1. monoclinic TiTaFeCoAs2 (110) (P21/m): r2SCAN meta-GGA γ_surf 1.68 J/m^2